Q: What does r²SCAN give for Ti2CoIr9 (space group P4/mmm)?
A: The resistivity times mean free path along worst axis is 12.4 ×10⁻¹⁶ Ω m².

Task: estimate the r²SCAN result for Mg₂ZrRh₂ (space group #65).
Answer: resistivity times mean free path along worst axis 33.4 ×10⁻¹⁶ Ω m²

Q: What does r²SCAN give for Y₃AgGa (space group #63)?
A: The resistivity times mean free path along worst axis is 66.4 ×10⁻¹⁶ Ω m².

Q: What does r²SCAN give for Ti5WAl4 (space group P4/mmm)?
A: The resistivity times mean free path along worst axis is 267 ×10⁻¹⁶ Ω m².

Q: What does r²SCAN give for Hf₆Ga₂B (space group #189)?
A: The resistivity times mean free path along worst axis is 41.7 ×10⁻¹⁶ Ω m².

Q: What does r²SCAN give for TaV₆Ru₅ (space group #71)?
A: The resistivity times mean free path along worst axis is 11.1 ×10⁻¹⁶ Ω m² and the spin polarisation of current is 14 %.

Q: What does r²SCAN give for Ti6Si2S (space group P-62m)?
A: The resistivity times mean free path along worst axis is 29.8 ×10⁻¹⁶ Ω m².

Task: estimate the r²SCAN result for Eu₅V₃O₇S₆ (space group #59).
Answer: resistivity times mean free path along worst axis 193 ×10⁻¹⁶ Ω m² and spin polarisation of current 100 %